{"compound": "CaAu2", "space_group": "Imma", "method": "r²SCAN", "magnetic moment per atom [μB/atom]": 0.00}
{"compound": "TiO5S", "space_group": "Pnma", "method": "HSE06", "magnetic moment per atom [μB/atom]": 0.00}
{"compound": "Pd2NiTe2", "space_group": "Ibam", "method": "r²SCAN+rVV10", "magnetic moment per atom [μB/atom]": 0.00}
{"compound": "double perovskite TaInCa2O6", "method": "HSE06", "magnetic moment per atom [μB/atom]": 0.00}
{"compound": "AlGaAg2Te4", "space_group": "I-4", "method": "HSE06", "magnetic moment per atom [μB/atom]": 0.00}
{"compound": "Al4Y4O11", "space_group": "P1", "method": "r²SCAN", "magnetic moment per atom [μB/atom]": 0.00}
{"compound": "thortveitite-type Lu2Si2O7", "method": "HSE06", "magnetic moment per atom [μB/atom]": 0.00}
{"compound": "Y2GaTe", "space_group": "Cmcm", "method": "r²SCAN", "magnetic moment per atom [μB/atom]": 0.05}
{"compound": "Sc3S", "space_group": "Cmcm", "method": "r²SCAN", "remark": "the magnetic order is undecided", "magnetic moment per atom [μB/atom]": 0.00}
{"compound": "Tb2OCl3", "space_group": "C2/m", "method": "r²SCAN+rVV10", "remark": "4f moments left out", "magnetic moment per atom [μB/atom]": 0.00}
{"compound": "Y2N", "space_group": "R-3m", "method": "rev-vdW-DF2", "magnetic moment per atom [μB/atom]": 0.00}
{"compound": "1T-RhTe2", "space_group": "P-3m1", "method": "rev-vdW-DF2", "magnetic moment per atom [μB/atom]": 0.00}